Simulation summary

At the DFT (r2SCAN) level, NbFe2 in Fd-3m shows a ΔHf of -0.02 eV atom⁻¹. Experiment gives NbFe2 (P63/mmc) a formation enthalpy of -11.1 kcal/mol (298 K).
According to DFT (r2SCAN), Mg3Pd2In5 in R-3m (no spin) has a mean atomic volume of 24.3 Å³ per atom.
According to r2SCAN+rVV10, Sc3BSe6 in P-3, trigonal has a theoretical direct band gap of 1.38 eV.
At the r2SCAN+rVV10 level, PbTiO4 in P2/c shows a mean atomic volume of 11.7 Å³ per atom.
According to DFT (r2SCAN), KTcO5As in Pna2_1, orthorhombic has a bulk modulus K of 77 GPa.
According to DFT (r2SCAN), PdMn3Si in P2_12_12_1, orthorhombic has a bulk modulus K of 117 GPa.
At the r2SCAN+U level, FeMnAgO4 in P2/c, monoclinic shows a mean atomic volume of 13.2 Å³ per atom.
According to BEEF-vdW against the same mixture relaxed again, TiBaAs2 in P4/nmm, tetragonal (compare: mixture) has a BEEF-vdW energy relative to the mixture of competing phases of -1 meV/atom.
At the DFT (r2SCAN) level, Sc2B3N5 in C2, monoclinic shows a mean atomic volume of 9.6 Å³ per atom.
At the r2SCAN+rVV10 level, In2AsN in P2_1, monoclinic shows a mean atomic volume of 21.6 Å³ per atom.
According to r2SCAN+rVV10, BaPbSn in P2/m has a theoretical density of 7.08 g/cm3, an energy relative to competing phases of 7 meV/atom, an energy of cohesion of 3.61 eV atom⁻¹ and a DOS(EF) of 0.01 per eV per atom.
According to DFT (r2SCAN), NiLa2SrTe5 in P2_1/m, monoclinic has a theoretical density of 6.49 g/cm3, an energy relative to competing phases of 127 meV/atom, an energy of cohesion of 4.27 eV atom⁻¹ and a DOS(EF) of 0.18 per eV per atom.